Calculations on a (20-1) slab of CrLa2O6 (space group No. 15) (outermost layer 2 O, subsurface O) with r2SCAN yield an E − E_VBM of occupied surface states of 0.27 eV and a mean in-plane tensile surface stress of 1.8 N/m.

With r2SCAN, we obtain for a (110) slab of clinopyroxene CaGe2O6Zn (outermost layer GeO2, subsurface O) an E − E_VBM of occupied surface states of 0.64 eV and a mean in-plane tensile surface stress of 1.6 N/m.

Calculations on a (121) slab of perovskite O3TmV (outermost layer 2 O, subsurface 2 O and O) with r2SCAN+U (remark: 4f levels left out) yield an E − E_VBM of occupied surface states of 0.15 eV and a mean in-plane tensile surface stress of 1.4 N/m.

With r2SCAN+rVV10, we obtain for a (10-13) slab of AlGeTe3 (space group No. 162) (outermost layer Te, subsurface Te, a half layer of Ge, Te, Al, Te and Te) an E − E_VBM of occupied surface states of 0.15 eV and a mean in-plane tensile surface stress of 0.2 N/m.

Calculations on a (110) slab of CaF6Ti (space group No. 225) (outermost layer 2 F, subsurface CaTiF2) with r2SCAN yield an E − E_VBM of occupied surface states of 1.01 eV, an unoccupied surface-state position below the conduction band edge of 0.30 eV and a mean in-plane tensile surface stress of 0.2 N/m.

Calculations on a (101) slab of melilite-type Ba2Ge2O7Zn (outermost layer O (out of GeO), subsurface Ba, 2 O, Ge (out of GeO) and ZnO) with r2SCAN yield an E − E_VBM of occupied surface states of 0.21 eV and a mean in-plane tensile surface stress of 0.1 N/m.

Calculations on the (100) surface of RbNaS (space group P4/nmm) (ending in RbNaS over RbNaS) with r2SCAN+rVV10 yield an E − E_VBM of occupied surface states of 0.17 eV, an unoccupied surface-state position below the conduction band edge of 0.35 eV and a mean in-plane tensile surface stress of -0.1 N/m.

With r2SCAN, we obtain for the (001) surface of HfGeO4 (space group I41/a) (ending in 2 O over HfGe) an E − E_VBM of occupied surface states of 0.17 eV, an unoccupied surface-state position below the conduction band edge of 0.27 eV and a mean in-plane tensile surface stress of 3.7 N/m.

Calculations on a (010) slab of orthorhombic F3Y (space group No. 62) (outermost layer F, subsurface YF) with r2SCAN yield an E − E_VBM of occupied surface states of 0.21 eV, an unoccupied surface-state position below the conduction band edge of 0.55 eV and a mean in-plane tensile surface stress of 1.6 N/m.

Calculations on a (210) slab of B1 CaSe (outermost layer a half layer of CaSe, subsurface CaSe) with r2SCAN+rVV10 yield an E − E_VBM of occupied surface states of 0.12 eV and a mean in-plane tensile surface stress of 0.6 N/m.

With r2SCAN+rVV10, we obtain for a (100) slab of BaRbS4Ta (space group No. 62) (outermost layer Rb, subsurface 2 S, S, Ta and BaS) an E − E_VBM of occupied surface states of 0.41 eV and a mean in-plane tensile surface stress of 0.2 N/m.

With r2SCAN+rVV10, we obtain for a (10-3) slab of C9H4MnN2O4 (space group No. 14) (outermost layer O (out of C3ONH), subsurface H (out of COH2), C (out of MnC2ON), CH (out of C2OH), CO (out of C2OH), MnCON (out of MnC2ON), COH (out of COH2), C3ONH, 2 C, C3NH (out of C3ONH) and COH2) an E − E_VBM of occupied surface states of 0.13 eV and a mean in-plane tensile surface stress of 0.1 N/m.

Calculations on a (010) slab of C6CoCs2N6Na (space group No. 14) (outermost layer N, subsurface N, C and C) with r2SCAN yield an E − E_VBM of occupied surface states of 0.52 eV and a mean in-plane tensile surface stress of 0.0 N/m.

With r2SCAN+rVV10, we obtain for a (101) slab of Al2As4Ba3 (space group No. 62) (outermost layer 2 Ba, subsurface BaAs) an E − E_VBM of occupied surface states of 0.13 eV and a mean in-plane tensile surface stress of 0.5 N/m.

With r2SCAN, we obtain for a (010) slab of IrK2Na2O4 (space group No. 14) (outermost layer 2 O, subsurface 2 Na) an E − E_VBM of occupied surface states of 0.63 eV, an unoccupied surface-state position below the conduction band edge of 0.12 eV and a mean in-plane tensile surface stress of -0.9 N/m.

Calculations on a (010) slab of PtSSn (space group No. 29) (outermost layer S, subsurface Pt) with r2SCAN yield an E − E_VBM of occupied surface states of 0.14 eV and a mean in-plane tensile surface stress of 0.3 N/m.